First-principles data

formula & case & functional & remark & reactant adsorption energy (negative if bound) [eV] & energy of the separated products relative to the separated reactants [eV] & adsorbed product complex energy with respect to the isolated reactants [eV] & E_des of the gaseous product [eV] \\
\hline
Si(100)-(2×1):Cl with one Cl per dimer atom & etch step (*Si)2(*SiCl)SiCl + HF(g) → (*Si)2(*SiCl)SiF + HCl(g) (HF replacing Cl), 1.18 nm² cell & RPBE//r2SCAN+rVV10 & not checked against measurements & 0.02 & -0.29 & -0.28 & -0.01 \\